DFT results

Formula  Method  Maximum thickness-extensional electromechanical coupling k_t² [%]  Maximum longitudinal piezoelectric coefficient d33 [pC/N]  Maximum longitudinal piezoelectric constant e33 [C m⁻²]  Highest e31,f of a substrate-clamped film [C m⁻²]  g33,max [mV m/N]  (e31,f²/ε)_max [GPa]
LiNbO3-type zinc metatitanate  DFT-r2SCAN  11.1  20.0  3.12  2.98  54.0  23.8